{"compound": "Rb2Mn3F12", "space_group": "R-3m", "method": "r2SCAN+U", "ρ [g/cm^3]": 3.53, "decomposition energy (negative if stable) [meV atom⁻¹]": 39}
{"compound": "CsZnAlTe3", "space_group": "C222_1", "method": "DFT-PBE", "ρ [g/cm^3]": 4.31, "decomposition energy (negative if stable) [meV atom⁻¹]": 17, "atomization energy per atom [eV atom⁻¹]": 2.76}
{"compound": "Hg4AsI", "space_group": "P4/nbm", "method": "r2SCAN+rVV10", "ρ [g/cm^3]": 9.20, "decomposition energy (negative if stable) [meV atom⁻¹]": 106, "atomization energy per atom [eV atom⁻¹]": 1.26, "total density of states (TDOS) at EF [per eV per atom]": 0.11}
{"compound": "SrAgBi", "space_group": "P6_3/mmc", "method": "DFT-r2SCAN", "ρ [g/cm^3]": 7.40, "decomposition energy (negative if stable) [meV atom⁻¹]": -41, "atomization energy per atom [eV atom⁻¹]": 3.04, "total density of states (TDOS) at EF [per eV per atom]": 0.01}
{"compound": "Na2PtS3", "space_group": "C2/m", "method": "DFT-PBE", "ρ [g/cm^3]": 4.73, "decomposition energy (negative if stable) [meV atom⁻¹]": 11, "atomization energy per atom [eV atom⁻¹]": 3.55}
{"compound": "YNiGa", "space_group": "Pnma", "method": "DFT-r2SCAN", "ρ [g/cm^3]": 6.75, "decomposition energy (negative if stable) [meV atom⁻¹]": -32, "atomization energy per atom [eV atom⁻¹]": 4.53, "total density of states (TDOS) at EF [per eV per atom]": 0.60}
{"compound": "rock-salt calcium monotelluride", "space_group": "Fm-3m", "method": "r2SCAN+rVV10", "ρ [g/cm^3]": 4.35, "decomposition energy (negative if stable) [meV atom⁻¹]": -998, "atomization energy per atom [eV atom⁻¹]": 4.29, "lab value": "density 4.33 g/cm³ (B1), cohesive energy 662 kJ/mol (heats of formation)"}
{"compound": "V3B2S2", "space_group": "P-3m1", "method": "DFT-PBE", "ρ [g/cm^3]": 5.22, "decomposition energy (negative if stable) [meV atom⁻¹]": 105, "atomization energy per atom [eV atom⁻¹]": 5.79, "total density of states (TDOS) at EF [per eV per atom]": 0.62}
{"compound": "Cs12Cr5O16F7", "space_group": "R3", "method": "r2SCAN+U", "ρ [g/cm^3]": 4.01, "decomposition energy (negative if stable) [meV atom⁻¹]": 51}
{"compound": "Zr10Pb3Bi3", "space_group": "P-62m", "method": "DFT-r2SCAN", "ρ [g/cm^3]": 9.45, "decomposition energy (negative if stable) [meV atom⁻¹]": 9, "atomization energy per atom [eV atom⁻¹]": 4.91, "total density of states (TDOS) at EF [per eV per atom]": 0.66}
{"compound": "silylsodium (NaSiH3)", "space_group": "R3m", "method": "DFT-r2SCAN", "ρ [g/cm^3]": 1.01, "atomization energy per atom [eV atom⁻¹]": 2.60}
{"compound": "Li3Mg2RuO6", "space_group": "C2/m", "method": "DFT-r2SCAN", "ρ [g/cm^3]": 4.04, "decomposition energy (negative if stable) [meV atom⁻¹]": -4, "atomization energy per atom [eV atom⁻¹]": 4.82}
{"compound": "Ho2NiPt7", "space_group": "P4/mmm", "method": "DFT-r2SCAN", "ρ [g/cm^3]": 17.93, "decomposition energy (negative if stable) [meV atom⁻¹]": 26, "total density of states (TDOS) at EF [per eV per atom]": 0.68}
{"compound": "caesium tetrachloromercurate (Cs2HgCl4)", "space_group": "Ama2", "method": "r2SCAN+rVV10", "ρ [g/cm^3]": 3.87, "atomization energy per atom [eV atom⁻¹]": 2.78}
{"compound": "Ca7Fe2O10", "space_group": "P-1", "method": "r2SCAN+U", "ρ [g/cm^3]": 3.48, "decomposition energy (negative if stable) [meV atom⁻¹]": 75}
{"compound": "LiCaF3", "space_group": "R3c", "method": "r2SCAN+rVV10", "ρ [g/cm^3]": 3.14, "decomposition energy (negative if stable) [meV atom⁻¹]": 77, "atomization energy per atom [eV atom⁻¹]": 5.07}
{"compound": "LiVMoCl6", "space_group": "Fdd2", "method": "DFT-PBE", "ρ [g/cm^3]": 3.04, "decomposition energy (negative if stable) [meV atom⁻¹]": 132, "atomization energy per atom [eV atom⁻¹]": 3.63}
{"compound": "Na4SnSe4", "space_group": "P-42_1c", "method": "r2SCAN+rVV10", "ρ [g/cm^3]": 3.68, "decomposition energy (negative if stable) [meV atom⁻¹]": -32, "atomization energy per atom [eV atom⁻¹]": 3.17, "lab value": "Na4SnSe4 (tetragonal): density 3.61 g/cm³ (single crystal, calculated from X-ray cell)"}
{"compound": "Mo2SeI2", "space_group": "P1", "system": "non-spin-polarized", "method": "DFT-r2SCAN", "ρ [g/cm^3]": 5.89, "atomization energy per atom [eV atom⁻¹]": 3.73}
{"compound": "Hf2OsB2", "space_group": "P4/mbm", "method": "DFT-r2SCAN", "ρ [g/cm^3]": 14.80, "atomization energy per atom [eV atom⁻¹]": 7.54, "total density of states (TDOS) at EF [per eV per atom]": 0.20}
{"compound": "magnesium silicon arsenide (MgSiAs2)", "space_group": "C222", "method": "DFT-r2SCAN", "ρ [g/cm^3]": 3.60, "atomization energy per atom [eV atom⁻¹]": 3.43}
{"compound": "CsGeIBr2", "space_group": "P4bm", "method": "r2SCAN+rVV10", "ρ [g/cm^3]": 4.57, "decomposition energy (negative if stable) [meV atom⁻¹]": 19, "atomization energy per atom [eV atom⁻¹]": 2.97}
{"compound": "Sc3Os2B", "space_group": "Fd-3m", "method": "DFT-r2SCAN", "ρ [g/cm^3]": 8.72, "decomposition energy (negative if stable) [meV atom⁻¹]": 363, "atomization energy per atom [eV atom⁻¹]": 5.94, "total density of states (TDOS) at EF [per eV per atom]": 0.75}
{"compound": "K3La(O2)3", "space_group": "P63/mmc", "system": "no spin", "method": "DFT-r2SCAN", "ρ [g/cm^3]": 2.64, "atomization energy per atom [eV atom⁻¹]": 3.87}